First-principles data

At the r²SCAN level, Sr2ZnMoO6 [P21/c, #14] shows an electrons per atom (filled shells, Zn 3d) of 9.9, a band centre from the valence band top (filled shells, Zn 3d) of -4.16 eV, an electrons per atom (filled shells, Mo 4d) of 3.4, a band centre from the valence band top (filled shells, Mo 4d) of -4.36 eV, an electrons per atom (filled shells, O 2p) of 5.1 and a band centre from the valence band top (filled shells, O 2p) of -2.23 eV.

According to r²SCAN, Co4Zn3 [I4/mmm, #139] has an electrons per atom (filled shells, Co 3d) of 7.9, a band centre from the Fermi level (filled shells, Co 3d) of -2.61 eV, an electrons per atom (filled shells, Zn 3d) of 10 and a band centre from the Fermi level (filled shells, Zn 3d) of -7.78 eV.

At the r²SCAN+rVV10 level, Sb2I2F11 [C2, #5] shows an electrons per atom (filled shells, F 2p) of 5.6 and a band centre from the Fermi level (filled shells, F 2p) of -4.09 eV.

At the r²SCAN level, La3Zn2Ga [Cmmm] shows an electrons per atom (filled shells, Ga 4s) of 1.2, a band centre from the Fermi level (filled shells, Ga 4s) of -5.84 eV, an electrons per atom (filled shells, Ga 4p) of 2.1 and a band centre from the Fermi level (filled shells, Ga 4p) of -1.32 eV.